First-principles data

With DFT-PBE, we obtain for HfSiC2 in R3m (+0.75% (0001) biaxial strain) (remark: without LO-TO splitting) a highest-frequency Γ mode without LO–TO splitting of 760 cm-1.
With EAM (force field), we obtain for Pt3Pd5 in Cmm2 (remark: without LO-TO splitting) a highest-frequency Γ mode without LO–TO splitting of 218 cm-1.
With PET-OMat-S (machine-learned potential), we obtain for SnSi7 in P-43m (remark: without LO-TO splitting) a highest-frequency Γ mode without LO–TO splitting of 474 cm-1.
Calculations on a 2D sheet of molybdenum disulfide (MoS2) with optB86b-vdW (remark: without LO-TO splitting) yield a highest-frequency Γ mode without LO–TO splitting of 462 cm-1.